DFT results

According to HSE06+D3(BJ), an atomically thin sheet of rhombohedral Sn2Se3 (space group R-3m, no. 166) (2 ML) has a workfunction of 5.04 eV.
According to rVV10, an atomically thin sheet of monoclinic WSnS4 (space group Cm, no. 8) (number of layers: 1) (remark: doubtful) has a workfunction of 6.06 eV.
At the r2SCAN+SOC level, the tetragonal BaSr4Ca(110) surface (space group P4/mmm, no. 123) (13.3 Å slab) (remark: doubtful: the cells may differ in a second way, such as a distortion that only some of them made, so their differences needn't come from the stated change) shows a workfunction of 2.57 eV.
At the r2SCAN+SOC level, the tetragonal MgLaSn(100) surface (space group I4/mmm, no. 139) (6.8 Å slab) shows a workfunction of 3.28 eV.
According to HSE06, an atomically thin sheet of trigonal Ni2Al2Se5 (space group P-3m1, no. 164) (number of layers: 1) (remark: not the ground state; doubtful) has a workfunction of 3.89 eV.
At the LDA level, the tetragonal ZrIn2Al(100) surface (space group I4/mmm, no. 139) (6.2 Å slab) shows a workfunction of 4.15 eV.
At the HSE06 level, a (100) film of TiPd2Sn (about 8 Å thick ({110} on the underlying tetragonal axes)) shows a workfunction of 4.37 eV.
According to rVV10, a sheet of NpOI (space group P4/nmm) (1 layer) (remark: doubtful) has a workfunction of 3.95 eV.
At the r2SCAN level, the hexagonal Y3Ni2AuIn3(10-10) surface (space group P-62m, no. 189) (13.0 Å slab) shows a workfunction of 3.45 eV.
According to r2SCAN, the tetragonal Zr2AuZn(110) surface (space group P4/mmm, no. 123) (4.4 Å slab) has a workfunction of 3.82 eV.
At the PBEsol level, a (101) film of Pt3Ga (about 9 Å thick, with Pd for the outermost Pt) shows a workfunction of 4.98 eV.
At the LDA level, the trigonal Rh2In3(0001) surface (space group P-3m1, no. 164) (5.5 Å slab) shows a workfunction of 4.70 eV.
According to HSE06, the tetragonal NiGe(001) surface (space group P4/nmm, no. 129) (19.2 Å slab) has a workfunction of 4.67 eV.
At the WC level, hafnium replacing zirconium (HfZr) (next to 6 Te) in a sheet of Zr2SeTe3 (site fraction 1/12) (remark: doubtful) shows a workfunction of 5.00 eV.
At the PBEsol level, the hexagonal Mg2Ga(10-10) surface (space group P-62m, no. 189) (20.1 Å slab) shows a workfunction of 3.87 eV.
According to PBEsol, a (110) slab of DyS (≈8 Å thick, Dy → Y substitution at the outermost Dy sites) has a workfunction of 2.91 eV.